Computed values

When an isolated sheet of ordered GeAs0.5P0.5 (#8) (1-layer slab) is calculated with MACE-MPA-0+D3(BJ) (machine-learned potential), the energy of cleavage is 0.54 J/m2.
When ordered Ge0.875Si0.125 (#156) is calculated with DFT (PBE), the a is 4.044 Å and the cell length c is 13.26 Å.
We ran DFT (PBEsol) on neutral V_Al in ordered In0.5Al0.5N (#156) (pure-element reservoirs, 36-atom supercell) and found that its ΔEf is 8.73 eV.
We ran DFT (PBE) on the (100) surface of α-cristobalite GeO2 (P41212) (5.0 Å film) and found that its IP is 8.42 eV.